Computed values

[transition-state theory on HSE06-D3(BJ)//r2SCAN+rVV10] amorphous SiO2 surface with an OH density of 4.1 nm⁻², reaction O-H* + Ru(EtCp)2 → O-Ru(EtCp)* + EtCpH (Ru(EtCp)2 = bis(ethylcyclopentadienyl)ruthenium) at a full inhibitor layer of acetylacetone (enol) (bound by Hacac → C5H7O2* + H*; 0.7 per nm²), 1.45 nm² supercell, gas pressure 10 Pa (remark: not checked against measurements; one patch of a glass that a learned potential made; the slab has a lower form; with estimated vibrations): log10 of the rate coefficient for desorption of the gaseous product in s⁻¹ at 250 °C = 2.7, base-10 logarithm of the reactive sticking coefficient, 250 °C = -18.2
[transition-state theory on optB88-vdW//r2SCAN+rVV10] amorphous Ta2O5 surface with an OH density of 4.7 nm⁻², reaction [C2H3O2]H* + Ru(EtCp)2 → [C2H3O2]Ru(EtCp)* + EtCpH (Ru(EtCp)2 = bis(ethylcyclopentadienyl)ruthenium) at a full inhibitor layer of acetic acid (bound by AcOH + OH* → C2H3O2* + H2O; 3.9 per nm²), 1.27 nm² supercell, gas pressure 10 Pa (remark: not checked against measurements; one patch of a glass that a learned potential made; the reference layer relaxed to a lower form; the slab has a lower form; with estimated vibrations): log10 of the rate coefficient for desorption of the gaseous product in s⁻¹ at 250 °C = 8.8, base-10 logarithm of the reactive sticking coefficient, 250 °C = -9.5